Relaxed structures from a DFT study of these cases:
- the reaction Hf(SCH3)3* + F* + CH3SH(g) → Hf(SCH3)4* + HF(g) at a top Hf atom (originally bonded to 6 F) on HfF4(100)
- the reaction Hf(SCH3)4* → Hf vacancy + Hf(SCH3)4(g) at a top Hf atom (originally bonded to 6 F) on HfF4(100)
- the reaction Hf* + 4 F* → Hf vacancy + HfF4(g) at a top Hf atom (originally bonded to 6 F) on HfF4(100)
- the reaction Hf* + 4 F* + 4 CH3SH(g) → Hf vacancy + Hf(SCH3)4(g) + 4 HF(g) at a top Hf atom (originally bonded to 6 F) on HfF4(100)
- the etch reaction HfF4(s) + 4 CH3SH(g) → Hf(SCH3)4(g) + 4 HF(g) of bulk HfF4 (C2/c)
- a top Hf atom (originally bonded to 6 F) carrying 3 SCH3 (the surface has 3 F fewer) on HfF4(100)
- a top Hf atom (originally bonded to 6 F) carrying 4 SCH3 (the surface has 4 F fewer) on HfF4(100)

They can include metastable forms and reference structures, such as a clean host or a free molecule. Learned potentials proposed many of the starting structures, and made any amorphous part.

A slab (C4F124H12Hf32S4), relaxed in r2SCAN+rVV10 with the first 54 atoms held:
176
Lattice="12.5099 0 0 -3.1301 12.1119 0 0 0 32.5" pbc="T T F"
F 6.862 3.337 6
F -0.847 4.198 6.009
F -0.958 9.393 6
F 3.844 10.254 6.009
F 12.185 1.041 6.611
F 3.534 3.062 6.595
F 4.365 7.097 6.611
F 8.224 9.118 6.595
F 9.27 5.714 6.898
F 1.45 11.769 6.898
F 7.005 0.626 7.086
F -0.815 6.682 7.086
F 9.272 3.13 7.294
F 1.452 9.186 7.294
Hf 7.364 2.529 7.61
Hf 10.753 4.718 7.566
Hf -0.456 8.585 7.61
Hf 2.933 10.774 7.566
F 1.586 2.205 8.095
F 6.276 8.261 8.095
F 4.196 5.037 8.199
F 8.885 11.093 8.199
F 5.468 2.561 8.308
F 10.158 8.617 8.308
F 11.482 2.902 8.389
F 3.661 8.958 8.389
Hf -0.117 1.059 8.47
Hf 3.429 3.119 8.461
Hf 4.573 7.115 8.47
Hf 8.118 9.175 8.461
F 7.421 4.031 8.985
F -0.319 5.206 9.028
F -0.399 10.087 8.985
F 4.371 11.262 9.028
F 1.973 4.347 9.243
F 6.662 10.404 9.243
F 10.512 0.708 9.254
F 3.602 1.217 9.28
F 8.157 1.512 9.276
F 6.129 6.044 9.302
F 2.691 6.764 9.254
F 8.292 7.274 9.28
F 0.337 7.568 9.277
F -1.691 12.1 9.302
F 9.638 5.04 9.384
F 1.818 11.096 9.384
F 0.243 1.979 10.409
F 4.248 3.604 10.396
Hf 7.881 5.522 10.368
Hf 1.084 5.927 10.354
F 4.932 8.034 10.41
F 8.938 9.661 10.396
Hf 0.06 11.578 10.368
Hf 5.774 11.983 10.354
F 7.143 0.313 11.382
F 8.654 3.898 11.43
F 6.279 4.607 11.433
F 2.769 5.392 11.429
F -0.664 6.325 11.412
F -1.527 10.654 11.414
F 7.479 11.457 11.399
F 4.668 0.392 11.49
F 2.288 0.926 11.513
F 9.426 1.5 11.54
F 0.612 4.195 11.464
F 9.332 6.448 11.525
F 6.971 6.988 11.509
F 1.653 7.572 11.494
F 0.858 9.984 11.482
F 5.304 10.263 11.458
F 0.013 0.388 12.345
Hf 0.905 2.273 12.339
Hf 4.376 4.427 12.326
F 4.674 6.451 12.343
Hf 5.61 8.332 12.331
Hf 9.079 10.483 12.301
F 2.773 3.083 12.366
F 7.483 9.143 12.371
F 11.414 2.57 12.738
F 3.614 8.637 12.704
F 9.865 8.628 12.709
F 5.153 2.57 12.765
F 10.348 4.755 13.012
F -0.247 8.085 12.992
Hf 5.976 0.698 13.083
F 7.539 2.101 13.086
Hf 9.403 2.911 13.124
Hf 10.651 6.772 13.123
Hf 1.621 8.889 13.123
F 2.503 10.801 13.129
F 4.554 11.824 13.833
F 4.001 0.489 13.946
F -2.122 10.795 13.93
F 7.869 11.027 13.939
F 1.632 1.219 14.021
F 0.883 3.599 13.977
F 8.062 4.293 13.962
F 5.63 4.809 13.96
F 3.147 4.853 14.018
F -0.279 5.761 14.049
F 1.867 6.981 14.019
F 6.298 7.266 14.012
F 5.632 9.656 13.952
F 9.748 1.063 14.063
F 8.795 6.606 14.109
F 0.248 10.129 14.058
F 6.138 1.326 14.99
F -1.617 7.671 14.984
F 2.442 9.157 15.027
F 10.106 3.321 15.064
Hf 1.426 5.227 15.137
Hf 6.142 11.356 15.054
Hf -0.644 11.717 15.053
Hf 7.073 5.732 15.155
F 6.702 3.826 16.022
F 0.661 0.067 16.086
F 8.305 0.809 16.117
F 7.13 9.861 16.063
F 4.593 10.455 16.14
F 1.174 11.204 16.065
F 2.253 3.585 16.192
F 0.523 6.776 16.23
F -0.199 4.393 16.251
F 8.724 5.271 16.33
F 7.451 7.396 16.34
F -1.07 10.089 16.303
F 10.566 0.138 16.45
F 5.412 6.035 16.376
F 2.809 0.995 16.482
F 2.827 6 16.459
F 4.797 2.252 16.722
Hf -0.893 8.113 16.932
Hf 2.696 10.118 16.923
Hf 6.859 1.982 16.962
Hf 10.338 4.202 16.981
F 9.618 8.503 16.998
F 6.206 0.018 17.218
F 10.813 6.191 17.192
F 1 8.937 17.168
F 11.28 2.381 17.257
F 8.693 2.954 17.281
F 3.743 8.306 17.305
Hf 12.05 0.582 17.746
Hf 3.116 2.554 17.856
Hf 7.747 8.863 17.868
F 8.946 10.726 18.001
Hf 4.065 6.391 18.147
F 1.144 1.768 18.21
H 0.257 5.471 18.44
F 6.4 10.071 18.529
S 5.158 4.035 18.654
F 7.001 1.752 18.833
F -0.88 8.11 18.811
F 2.508 10.217 18.79
F 10.314 4.248 18.868
S 6.457 6.941 18.975
F 3.59 1.307 19.193
S 2.395 4.606 19.165
C 0.655 5.062 19.362
F 11.402 0.732 19.507
F 8.731 8.629 19.48
H 0.093 4.181 19.66
H 4.634 9.292 20.021
H 0.603 5.821 20.141
S 3.268 7.268 20.253
C 5.378 3.833 20.444
H 5.423 2.764 20.642
H 6.328 4.297 20.701
C 6.666 7.214 20.761
C 3.947 8.883 20.757
H 3.113 9.563 20.893
H 4.556 4.3 20.98
H 7.638 6.805 21.027
H 6.652 8.276 20.982
H 5.864 6.702 21.284
H 4.456 8.736 21.707

A slab (C4F124H12Hf32S4), relaxed in r2SCAN+rVV10 with the first 54 atoms held:
176
Lattice="12.5099 0 0 -3.1301 12.1119 0 0 0 32.5" pbc="T T F"
F 6.862 3.337 6
F -0.847 4.198 6.009
F -0.958 9.393 6
F 3.844 10.254 6.009
F 12.185 1.041 6.611
F 3.534 3.062 6.595
F 4.365 7.097 6.611
F 8.224 9.118 6.595
F 9.27 5.714 6.898
F 1.45 11.769 6.898
F 7.005 0.626 7.086
F -0.815 6.682 7.086
F 9.272 3.13 7.294
F 1.452 9.186 7.294
Hf 7.364 2.529 7.61
Hf 10.753 4.718 7.566
Hf -0.456 8.585 7.61
Hf 2.933 10.774 7.566
F 1.586 2.205 8.095
F 6.276 8.261 8.095
F 4.196 5.037 8.199
F 8.885 11.093 8.199
F 5.468 2.561 8.308
F 10.158 8.617 8.308
F 11.482 2.902 8.389
F 3.661 8.958 8.389
Hf -0.117 1.059 8.47
Hf 3.429 3.119 8.461
Hf 4.573 7.115 8.47
Hf 8.118 9.175 8.461
F 7.421 4.031 8.985
F -0.319 5.206 9.028
F -0.399 10.087 8.985
F 4.371 11.262 9.028
F 1.973 4.347 9.243
F 6.662 10.404 9.243
F 10.512 0.708 9.254
F 3.602 1.217 9.28
F 8.157 1.512 9.276
F 6.129 6.044 9.302
F 2.691 6.764 9.254
F 8.292 7.274 9.28
F 0.337 7.568 9.277
F -1.691 12.1 9.302
F 9.638 5.04 9.384
F 1.818 11.096 9.384
F 0.243 1.979 10.409
F 4.248 3.604 10.396
Hf 7.881 5.522 10.368
Hf 1.084 5.927 10.354
F 4.932 8.034 10.41
F 8.938 9.661 10.396
Hf 0.06 11.578 10.368
Hf 5.774 11.983 10.354
F 7.156 0.297 11.41
F 6.29 4.604 11.432
F 2.774 5.398 11.419
F -0.67 6.355 11.411
F -1.533 10.651 11.414
F 7.472 11.457 11.415
F 4.666 0.399 11.494
F 2.284 0.913 11.521
F 9.434 1.52 11.513
F 8.664 3.923 11.469
F 0.609 4.201 11.462
F 9.346 6.446 11.516
F 6.979 6.982 11.519
F 1.629 7.574 11.497
F 0.839 9.967 11.451
F 5.306 10.259 11.455
Hf 0.909 2.271 12.338
F 2.78 3.074 12.345
Hf 4.382 4.425 12.316
F 4.691 6.441 12.334
Hf 5.61 8.323 12.33
Hf 9.085 10.483 12.307
F 0 0.394 12.355
F 7.479 9.139 12.369
F 5.169 2.574 12.724
F 11.414 2.586 12.737
F 3.615 8.626 12.696
F 9.857 8.631 12.749
F 2.516 10.803 13.047
Hf 5.966 0.708 13.095
F 7.551 2.069 13.07
Hf 9.404 2.889 13.137
F 10.317 4.758 13.108
Hf 10.64 6.766 13.127
F -0.266 8.113 13.072
Hf 1.616 8.908 13.104
F -0.2 5.769 13.913
F 5.612 9.68 13.931
F -2.111 10.828 13.935
F 4.053 0.511 13.984
F 9.741 0.974 13.982
F 1.641 1.211 14.025
F 0.914 3.583 13.96
F 5.639 4.785 13.984
F 3.153 4.87 13.966
F 8.702 6.586 14.043
F 1.909 7.021 13.999
F 0.274 10.215 14.002
F 7.895 10.973 13.966
F 4.445 11.833 13.979
F 8.038 4.209 14.053
F 6.246 7.275 14.051
F 6.09 1.546 14.99
F -1.697 7.503 15.04
F 2.431 9.227 15.001
F 10.089 3.208 15.078
Hf 1.438 5.252 15.08
Hf 6.156 11.319 15.052
Hf -0.626 11.737 15.08
Hf 7.067 5.729 15.18
F 8.392 0.829 16.083
F 2.335 3.64 16.137
F -0.241 4.407 16.08
F 0.513 6.794 16.144
F 7.12 9.81 16.078
F 1.099 11.191 16.136
F 0.772 0.028 16.202
F 6.728 3.918 16.226
F -1.068 9.989 16.202
F 4.634 10.453 16.187
F 8.833 5.281 16.275
F 2.867 6.08 16.329
F 10.623 0.079 16.412
F 2.93 1.154 16.395
F 5.397 6.033 16.41
F 7.477 7.356 16.382
Hf 6.943 1.975 16.898
Hf 2.695 10.128 16.913
F 6.209 0.045 17.031
Hf 10.414 4.181 16.967
Hf -0.884 8.076 16.965
F 11.361 2.332 17.128
F 4.937 2.449 17.146
F 9.619 8.474 17.068
F 1.026 8.91 17.188
F 8.754 2.965 17.321
F 10.894 6.156 17.333
F 3.741 8.358 17.265
Hf 12.033 0.551 17.775
Hf 3.041 2.629 17.913
Hf 7.715 8.822 17.898
Hf 3.881 6.428 18.137
F 8.908 10.693 18.072
F 1.128 1.716 18.227
S 1.686 4.822 18.573
F 6.385 10.042 18.559
F 7.065 1.659 18.751
F 10.566 4.105 18.848
F -0.873 8.207 18.837
F 2.521 10.363 18.766
S 6.269 6.925 18.955
F 3.45 1.28 19.175
H 6.792 4.051 19.373
S 4.356 4.245 19.402
F 11.301 0.783 19.491
F 8.639 8.508 19.529
C 5.989 3.834 20.072
S 2.865 7.426 20.082
H 4.455 9.291 20.077
H 5.991 2.784 20.343
C 1.144 4.695 20.299
H 0.452 3.857 20.364
H 0.629 5.621 20.547
C 6.42 7.184 20.748
C 3.703 8.899 20.758
H 2.945 9.655 20.93
H 6.115 4.448 20.962
H 2.002 4.555 20.953
H 6.442 8.246 20.968
H 7.358 6.731 21.061
H 5.572 6.713 21.238
H 4.159 8.614 21.703

A slab (C4F124H12Hf32S4), relaxed in r2SCAN+rVV10 with the first 54 atoms held:
176
Lattice="12.5099 0 0 -3.1301 12.1119 0 0 0 32.5" pbc="T T F"
F 6.862 3.337 6
F -0.847 4.198 6.009
F -0.958 9.393 6
F 3.844 10.254 6.009
F 12.185 1.041 6.611
F 3.534 3.062 6.595
F 4.365 7.097 6.611
F 8.224 9.118 6.595
F 9.27 5.714 6.898
F 1.45 11.769 6.898
F 7.005 0.626 7.086
F -0.815 6.682 7.086
F 9.272 3.13 7.294
F 1.452 9.186 7.294
Hf 7.364 2.529 7.61
Hf 10.753 4.718 7.566
Hf -0.456 8.585 7.61
Hf 2.933 10.774 7.566
F 1.586 2.205 8.095
F 6.276 8.261 8.095
F 4.196 5.037 8.199
F 8.885 11.093 8.199
F 5.468 2.561 8.308
F 10.158 8.617 8.308
F 11.482 2.902 8.389
F 3.661 8.958 8.389
Hf -0.117 1.059 8.47
Hf 3.429 3.119 8.461
Hf 4.573 7.115 8.47
Hf 8.118 9.175 8.461
F 7.421 4.031 8.985
F -0.319 5.206 9.028
F -0.399 10.087 8.985
F 4.371 11.262 9.028
F 1.973 4.347 9.243
F 6.662 10.404 9.243
F 10.512 0.708 9.254
F 3.602 1.217 9.28
F 8.157 1.512 9.276
F 6.129 6.044 9.302
F 2.691 6.764 9.254
F 8.292 7.274 9.28
F 0.337 7.568 9.277
F -1.691 12.1 9.302
F 9.638 5.04 9.384
F 1.818 11.096 9.384
F 0.243 1.979 10.409
F 4.248 3.604 10.396
Hf 7.881 5.522 10.368
Hf 1.084 5.927 10.354
F 4.932 8.034 10.41
F 8.938 9.661 10.396
Hf 0.06 11.578 10.368
Hf 5.774 11.983 10.354
F 7.145 0.308 11.394
F 8.66 3.908 11.445
F 6.285 4.604 11.435
F 2.777 5.397 11.42
F -0.672 6.345 11.403
F -1.529 10.65 11.412
F 7.48 11.458 11.402
F 4.662 0.392 11.506
F 2.283 0.917 11.516
F 9.425 1.501 11.538
F 0.608 4.202 11.461
F 9.334 6.45 11.52
F 6.974 6.983 11.517
F 1.638 7.572 11.497
F 0.858 9.981 11.468
F 5.307 10.261 11.458
Hf 0.906 2.273 12.334
F 2.775 3.079 12.346
Hf 4.382 4.425 12.322
F 4.684 6.448 12.35
Hf 5.61 8.325 12.335
Hf 9.081 10.485 12.302
F 0.007 0.393 12.354
F 7.48 9.141 12.369
F 11.411 2.577 12.732
F 3.612 8.634 12.706
F 9.857 8.631 12.728
F 5.157 2.572 12.766
F -0.259 8.11 13.024
Hf 5.977 0.703 13.097
F 7.541 2.093 13.083
Hf 9.403 2.902 13.134
F 10.334 4.759 13.052
Hf 10.641 6.773 13.114
Hf 1.616 8.904 13.116
F 2.514 10.805 13.113
F 5.616 9.654 13.942
F -2.115 10.812 13.924
F 7.872 11.007 13.944
F 4.533 11.826 13.874
F 4.03 0.515 13.986
F 1.647 1.224 14.02
F 0.888 3.594 13.955
F 8.05 4.267 13.992
F 5.631 4.797 13.981
F 3.143 4.864 13.974
F -0.231 5.776 13.952
F 1.896 7.002 13.999
F 6.291 7.265 14.042
F 0.259 10.191 14.023
F 9.745 1.034 14.054
F 8.762 6.6 14.095
F 6.15 1.365 15.013
F -1.638 7.583 15
F 2.384 9.187 15.036
F 10.091 3.282 15.069
Hf 1.421 5.248 15.08
Hf 6.145 11.329 15.056
Hf -0.639 11.734 15.064
Hf 7.076 5.72 15.181
F 7.111 9.792 16.033
F 0.69 0.051 16.093
F 8.344 0.793 16.145
F 2.311 3.597 16.1
F 6.726 3.825 16.096
F -0.22 4.421 16.133
F 4.582 10.442 16.144
F 1.152 11.212 16.121
F 0.537 6.813 16.181
F -1.058 10.047 16.244
F 8.786 5.247 16.32
F 10.587 0.061 16.44
F 2.859 5.996 16.367
F 5.417 6.014 16.404
F 7.463 7.326 16.429
F 2.833 1.039 16.495
F 4.843 2.232 16.86
Hf -0.911 8.099 16.934
F 9.598 8.494 16.942
Hf 2.692 10.119 16.946
Hf 6.907 1.97 16.973
Hf 10.403 4.176 16.984
F 11.357 2.334 17.102
F 6.234 0.014 17.25
F 3.658 8.281 17.202
F 10.863 6.174 17.282
F 0.986 8.945 17.265
F 8.751 2.942 17.35
Hf 12.045 0.552 17.751
Hf 3.075 2.637 17.836
Hf 7.743 8.861 17.869
F 9.014 10.701 18.022
Hf 3.921 6.41 18.125
F 1.151 1.677 18.228
F 6.496 10.18 18.504
S 5.043 4.179 18.695
S 1.791 4.733 18.663
F -0.999 8.243 18.807
F 2.669 10.163 18.83
F 6.914 1.855 18.855
F 10.621 4.122 18.858
S 6.243 7.151 19.099
F 3.434 1.643 19.405
F 8.763 8.553 19.444
F 11.291 0.763 19.462
H 0.861 6.96 19.791
H 1.273 8.667 20.038
S 3.241 7.331 20.248
C 1.414 4.363 20.41
C 1.455 7.652 20.38
C 5.061 4.009 20.502
H 0.337 4.457 20.529
H 5.408 3.001 20.717
H 1.716 3.346 20.653
C 6.205 7.956 20.734
H 5.692 8.912 20.666
H 4.078 4.182 20.928
H 5.768 4.746 20.88
H 1.938 5.074 21.046
H 7.242 8.09 21.029
H 5.686 7.306 21.432
H 1.181 7.568 21.43

A slab (C4F124H12Hf32S4), relaxed in r2SCAN+rVV10 with the first 54 atoms held:
176
Lattice="12.5099 0 0 -3.1301 12.1119 0 0 0 32.5" pbc="T T F"
F 6.862 3.337 6
F -0.847 4.198 6.009
F -0.958 9.393 6
F 3.844 10.254 6.009
F 12.185 1.041 6.611
F 3.534 3.062 6.595
F 4.365 7.097 6.611
F 8.224 9.118 6.595
F 9.27 5.714 6.898
F 1.45 11.769 6.898
F 7.005 0.626 7.086
F -0.815 6.682 7.086
F 9.272 3.13 7.294
F 1.452 9.186 7.294
Hf 7.364 2.529 7.61
Hf 10.753 4.718 7.566
Hf -0.456 8.585 7.61
Hf 2.933 10.774 7.566
F 1.586 2.205 8.095
F 6.276 8.261 8.095
F 4.196 5.037 8.199
F 8.885 11.093 8.199
F 5.468 2.561 8.308
F 10.158 8.617 8.308
F 11.482 2.902 8.389
F 3.661 8.958 8.389
Hf -0.117 1.059 8.47
Hf 3.429 3.119 8.461
Hf 4.573 7.115 8.47
Hf 8.118 9.175 8.461
F 7.421 4.031 8.985
F -0.319 5.206 9.028
F -0.399 10.087 8.985
F 4.371 11.262 9.028
F 1.973 4.347 9.243
F 6.662 10.404 9.243
F 10.512 0.708 9.254
F 3.602 1.217 9.28
F 8.157 1.512 9.276
F 6.129 6.044 9.302
F 2.691 6.764 9.254
F 8.292 7.274 9.28
F 0.337 7.568 9.277
F -1.691 12.1 9.302
F 9.638 5.04 9.384
F 1.818 11.096 9.384
F 0.243 1.979 10.409
F 4.248 3.604 10.396
Hf 7.881 5.522 10.368
Hf 1.084 5.927 10.354
F 4.932 8.034 10.41
F 8.938 9.661 10.396
Hf 0.06 11.578 10.368
Hf 5.774 11.983 10.354
F 7.155 0.275 11.408
F 6.294 4.599 11.431
F 2.774 5.401 11.418
F -0.669 6.372 11.414
F 0.831 9.952 11.433
F -1.535 10.655 11.418
F 7.475 11.454 11.413
F 4.651 0.396 11.513
F 2.279 0.917 11.513
F 9.448 1.521 11.501
F 8.676 3.936 11.477
F 0.603 4.204 11.463
F 9.351 6.446 11.515
F 6.981 6.982 11.52
F 1.622 7.572 11.501
F 5.312 10.252 11.454
Hf 0.907 2.27 12.336
F 2.774 3.08 12.337
Hf 4.385 4.425 12.313
F 4.698 6.436 12.327
Hf 5.611 8.322 12.333
Hf 9.082 10.483 12.311
F -0.004 0.399 12.364
F 7.482 9.135 12.378
F 5.157 2.572 12.712
F 11.412 2.592 12.741
F 3.616 8.614 12.702
F 9.859 8.63 12.76
F 7.552 2.07 12.989
F 2.536 10.799 13.003
Hf 5.974 0.716 13.097
Hf 9.401 2.884 13.141
F 10.307 4.76 13.142
Hf 10.637 6.762 13.13
F -0.267 8.121 13.121
Hf 1.616 8.918 13.091
F -0.177 5.76 13.877
F 5.601 9.697 13.924
F -2.121 10.832 13.936
F 9.71 0.964 13.972
F 1.676 1.198 14.011
F 0.918 3.565 13.967
F 5.643 4.784 13.986
F 3.154 4.872 13.962
F 8.665 6.571 14.021
F 1.922 7.036 14.006
F 0.285 10.268 13.954
F 7.888 10.977 13.963
F 4.408 11.847 14.037
F 4.124 0.514 14.064
F 8.027 4.166 14.089
F 6.227 7.284 14.063
F 6.161 1.684 14.946
F 2.409 9.267 14.989
F 10.092 3.184 15.087
Hf 1.437 5.255 15.065
F -1.729 7.423 15.06
Hf 6.155 11.312 15.069
Hf -0.626 11.729 15.085
Hf 7.064 5.73 15.188
F 8.428 0.826 16.112
F 2.333 3.655 16.139
F -0.244 4.413 16.069
F 0.506 6.791 16.13
F 7.131 9.799 16.074
F -1.085 9.915 16.124
F 4.653 10.436 16.214
F 1.008 11.151 16.217
F -2.329 12.107 16.231
F 6.724 3.962 16.29
F 8.859 5.287 16.261
F 2.85 6.085 16.329
F 10.66 0.067 16.389
F 2.928 1.179 16.376
F 5.377 6.059 16.404
F 7.479 7.344 16.397
F 6.169 0.052 16.83
Hf 6.954 1.977 16.879
Hf 2.688 10.134 16.904
Hf 10.42 4.175 16.969
Hf -0.884 8.058 16.975
F 11.365 2.323 17.122
F 9.619 8.45 17.094
F 4.953 2.428 17.163
F 1.041 8.888 17.212
F 8.747 2.975 17.34
F 3.725 8.365 17.256
F 10.911 6.142 17.377
Hf 12.038 0.547 17.782
Hf 3.042 2.631 17.902
Hf 7.714 8.823 17.909
Hf 3.869 6.435 18.123
F 8.916 10.688 18.082
F 1.127 1.715 18.222
S 1.685 4.808 18.593
F 6.392 10.063 18.552
F 7.087 1.481 18.694
F 2.568 10.461 18.747
F 10.578 4.079 18.85
F -0.865 8.238 18.843
S 6.244 6.954 18.956
H 6.802 4.016 19.058
F 3.437 1.292 19.18
S 4.391 4.251 19.354
F 11.298 0.788 19.492
F 8.619 8.514 19.551
C 6.081 3.83 19.851
S 2.838 7.428 20.064
H 4.425 9.294 20.068
H 6.098 2.79 20.156
C 1.173 4.66 20.327
H 0.496 3.81 20.397
H 0.645 5.575 20.59
H 6.332 4.468 20.696
C 3.665 8.906 20.741
C 6.376 7.185 20.753
H 2.904 9.663 20.897
H 2.041 4.53 20.968
H 6.351 8.242 20.994
H 7.331 6.767 21.062
H 5.546 6.668 21.23
H 4.108 8.629 21.694

A slab (C4F124H12Hf32S4), relaxed in r2SCAN+rVV10 with the first 54 atoms held:
176
Lattice="12.5099 0 0 -3.1301 12.1119 0 0 0 32.5" pbc="T T F"
F 6.862 3.337 6
F -0.847 4.198 6.009
F -0.958 9.393 6
F 3.844 10.254 6.009
F 12.185 1.041 6.611
F 3.534 3.062 6.595
F 4.365 7.097 6.611
F 8.224 9.118 6.595
F 9.27 5.714 6.898
F 1.45 11.769 6.898
F 7.005 0.626 7.086
F -0.815 6.682 7.086
F 9.272 3.13 7.294
F 1.452 9.186 7.294
Hf 7.364 2.529 7.61
Hf 10.753 4.718 7.566
Hf -0.456 8.585 7.61
Hf 2.933 10.774 7.566
F 1.586 2.205 8.095
F 6.276 8.261 8.095
F 4.196 5.037 8.199
F 8.885 11.093 8.199
F 5.468 2.561 8.308
F 10.158 8.617 8.308
F 11.482 2.902 8.389
F 3.661 8.958 8.389
Hf -0.117 1.059 8.47
Hf 3.429 3.119 8.461
Hf 4.573 7.115 8.47
Hf 8.118 9.175 8.461
F 7.421 4.031 8.985
F -0.319 5.206 9.028
F -0.399 10.087 8.985
F 4.371 11.262 9.028
F 1.973 4.347 9.243
F 6.662 10.404 9.243
F 10.512 0.708 9.254
F 3.602 1.217 9.28
F 8.157 1.512 9.276
F 6.129 6.044 9.302
F 2.691 6.764 9.254
F 8.292 7.274 9.28
F 0.337 7.568 9.277
F -1.691 12.1 9.302
F 9.638 5.04 9.384
F 1.818 11.096 9.384
F 0.243 1.979 10.409
F 4.248 3.604 10.396
Hf 7.881 5.522 10.368
Hf 1.084 5.927 10.354
F 4.932 8.034 10.41
F 8.938 9.661 10.396
Hf 0.06 11.578 10.368
Hf 5.774 11.983 10.354
F 7.157 0.295 11.419
F 8.657 3.902 11.431
F 0.61 4.198 11.441
F 6.287 4.599 11.433
F 2.768 5.394 11.426
F -0.649 6.354 11.439
F -1.535 10.67 11.402
F 7.467 11.458 11.427
F 4.667 0.381 11.509
F 2.297 0.947 11.495
F 9.428 1.514 11.501
F 9.362 6.451 11.489
F 6.98 6.98 11.519
F 1.629 7.572 11.518
F 0.834 9.969 11.481
F 5.3 10.258 11.457
Hf 0.911 2.268 12.328
Hf 4.384 4.429 12.32
F 4.69 6.441 12.313
Hf 5.609 8.334 12.334
Hf 9.082 10.485 12.313
F 0.006 0.393 12.357
F 2.775 3.105 12.399
F 7.485 9.134 12.365
F 5.168 2.569 12.742
F 11.409 2.568 12.687
F 3.616 8.615 12.744
F 9.881 8.632 12.7
F 10.328 4.755 13.033
Hf 5.968 0.698 13.113
F 7.551 2.062 13.092
Hf 9.416 2.881 13.102
Hf 10.633 6.772 13.122
F -0.254 8.087 13.116
Hf 1.612 8.907 13.136
F 2.52 10.79 13.086
F 0.823 3.625 13.914
F 8.048 4.231 13.945
F -2.091 10.814 13.901
F 4.048 0.502 14
F 9.734 0.979 13.985
F 1.675 1.235 13.992
F 5.643 4.788 13.972
F 3.174 4.941 14.007
F -0.302 5.769 14.045
F 8.703 6.599 13.956
F 1.905 6.983 14.028
F 6.249 7.263 14.016
F 5.635 9.684 13.951
F 0.271 10.2 14.048
F 7.897 10.935 13.998
F 4.464 11.834 13.984
F 6.094 1.468 15.028
F 10.123 3.225 15.02
F -1.781 7.601 15.045
Hf 1.409 5.214 15.073
Hf 7.138 5.714 15.094
F 2.386 9.191 15.054
Hf 6.168 11.352 15.093
Hf -0.652 11.751 15.102
F 2.389 3.466 15.822
F 0.679 0.093 16.015
F 6.759 3.917 16.127
F 8.905 5.242 16.127
F 0.546 6.907 16.082
F 8.345 0.794 16.168
F -0.133 4.393 16.219
F 7.572 7.388 16.201
F 6.965 9.797 16.205
F -1.13 10.007 16.222
F 4.545 10.444 16.194
F 1.132 11.203 16.153
F 10.656 0.08 16.36
F 5.457 6.114 16.353
F 2.888 1.082 16.484
Hf 6.892 2.011 16.928
F 4.877 2.542 16.95
Hf -0.888 8.087 16.941
Hf 10.424 4.115 16.96
Hf 2.672 10.117 16.965
F 11.331 2.307 17.098
F 10.914 6.141 17.215
F 6.196 0.074 17.27
F 8.734 2.954 17.304
F 3.469 8.166 17.251
F 9.613 8.444 17.272
F 0.945 8.995 17.306
S 2.46 5.442 17.535
Hf 12.192 0.524 17.84
Hf 3.024 2.764 17.768
Hf 7.706 8.721 17.863
F 8.447 10.657 18.039
F 1.076 2.291 18.055
F 5.684 8.62 18.077
Hf 4.71 6.741 18.29
H 0.318 5.631 18.616
F -1.869 11.894 18.602
S 7.276 6.222 18.723
F 6.779 2.116 18.806
F 10.552 4.18 18.842
C 1.311 6.025 18.816
H 1.314 7.111 18.842
F -0.906 8.088 18.831
F 2.768 10.15 18.848
F 3.47 1.554 19.149
F 11.172 0.897 19.388
S 4.273 4.413 19.355
F 7.886 8.919 19.745
H 1.683 5.643 19.764
H 4.417 9.793 20.252
H 6.297 3.623 20.397
C 7.73 6.177 20.488
H 8.655 6.734 20.607
S 4.245 7.388 20.557
C 5.273 3.775 20.718
H 7.89 5.138 20.763
H 4.838 2.821 21.01
C 4.817 9.075 20.96
H 5.904 9.096 20.958
H 6.942 6.62 21.091
H 5.212 4.496 21.532
H 4.446 9.301 21.957
